Calculated properties

Task: estimate the transition-state theory on r2SCAN+rVV10 result for a single osmium atom on the (100) face of platinum (remark: this method missed its lab check on barriers; the adatom is metastable, as it's lower once it enters or rearranges the surface).
Answer: Γ_hop per path in the easiest direction at 25 °C 1.6e-15 s⁻¹, Γ_hop per path in the easiest direction at 100 °C 4.7e-10 s⁻¹, Γ_hop per path in the easiest direction at 250 °C 0.00082 s⁻¹ and Γ_hop per path in the easiest direction at 400 °C 2.3 s⁻¹

Task: estimate the transition-state theory on HSE06//r2SCAN+rVV10 with r2SCAN+rVV10's prefactor result for a single Ag atom adsorbed on the H-passivated Ge(100)-2×1 surface with one H per dimer atom (remark: the same calculation in r2SCAN+rVV10 missed its lab check on barriers; it lies within the top layers, so is no ordinary adatom; only a scale, as the barrier is under 3 kT).
Answer: Γ_hop per path in the easiest direction at 25 °C 5.8e+11 s⁻¹, Γ_hop per path in the easiest direction at 100 °C 6.7e+11 s⁻¹, Γ_hop per path in the easiest direction at 250 °C 7.9e+11 s⁻¹ and Γ_hop per path in the easiest direction at 400 °C 8.6e+11 s⁻¹